Ti3Cu2Al (P4/mmm) by r²SCAN → lattice constant a 2.800 Å, lattice constant c 11.25 Å
HfW2C2 (R-3m, no. 166), neutral tungsten interstitial, pure-element reservoirs, 35-atom supercell by HSE (remark: doubtful: it includes the strain energy of another functional's geometry) → defect formation energy 6.7 eV
TaHf2S4Se2 (Cm, no. 8) by r²SCAN+D3(BJ) → volume 22 Å³/atom
scandium monoselenide (P63/mmc, no. 194), neutral vacant selenium site (site 1 of 2), supercell size: 32 atoms by GGA-PBEsol → density of states within about 0.4 eV of the Fermi level 0.538 states/eV per atom
WAl5 (P6322, no. 182), lithium on the tungsten site, substitution level 1/8 by mBEEF (remark: doubtful: it includes the strain energy of another functional's geometry) → substitution energy 1.5 eV
WCo (R-3m), (10-10) surface, 3.9 Å film by MACE-MPA-0 (machine-learned potential) → surface energy 2.6 J/m2
SrPd4Si4, (100)-oriented film, thickness ≈ 8 Å, indices referred to the ordered cell, Ni substituted for the outermost Pd by r²SCAN → density of states within about 0.2 eV of the Fermi level 0.306 states/eV per atom
ordered Ge0.4Si0.6 (I41, no. 80), boron on the silicon site (next to 1 Ge and 3 Si), substitution level 1/24 by r²SCAN → substitution energy 0.8 eV